Formula	Case	Method	Number of surviving Mo vacancies	Number of surviving S vacancies	Final count of defect atoms (interstitials + shifted atoms + antisites)	N_repl (same-species replacements)	Final PKA distance d_final from its starting site [Å]
MoS2	recoiling Mo atom, 2H polytype, bonded to 6 S, 150-atom cell at 0 K, at r2SCAN+rVV10's lattice, kicked along [1 -0.71 -0.29 -0.73], 24° from pointing at a bonded neighbour, on a line that passes 1.0 Å from the S atom 2.2 Å ahead, one trajectory after a recoil of 20.6 eV	r2SCAN molecular dynamics	1	0.00	1	0.00	3.1